HISS gives Sn_{Zn}^0 in SnZn2Si2O8 (C2/m) (26-atom cell) (remark: doubtful) a computed width of the largest electronic gap close to EF of 2.349 eV.
GGA-PBEsol predicts that Na substituting for Li (6-fold site) in Li2MgCoF6 (R3) (1 in 8) (remark: doubtful) has a computed width of the largest electronic gap close to EF of 1.163 eV.
mBEEF predicts that Bi2STeCl2 (P3m1) has a computed width of the largest electronic gap close to EF of 1.294 eV and a computed electronic gap between occupied and empty levels of 1.294 eV.
HSE06 hybrid DFT gives O substituting for N (site 3 of 4) in CaMg2Al2N4 (Cm) (5% O) a computed width of the largest electronic gap close to EF of 2.989 eV and a computed electronic gap between occupied and empty levels of 0.000 eV.
GW (G0W0@r2SCAN) gives Au_{Mn} in HMnNiO3 (Cmc21) (1 in 4) a computed width of the largest electronic gap close to EF of 3.062 eV and a computed electronic gap between occupied and empty levels of 3.062 eV.
HSE06 hybrid DFT predicts that Al3Ga5N8 (R3m) has a computed width of the largest electronic gap close to EF of 3.469 eV and a computed electronic gap between occupied and empty levels of 3.469 eV.
DD-r2SCANH predicts that HgZn3Te4 (Pmm2) has a computed width of the largest electronic gap close to EF of 1.665 eV and a computed electronic gap between occupied and empty levels of 1.665 eV.
HSE06 hybrid DFT predicts that Ga_{Si} in MnCu2SiS4 (I-42m) (1 in 5) has a computed width of the largest electronic gap close to EF of 2.239 eV, a computed electronic gap between occupied and empty levels of 0.000 eV, a total spin magnetic moment of the cell of 24 μ_B and a largest local spin magnetic moment μ_spin of 4.463 μ_B.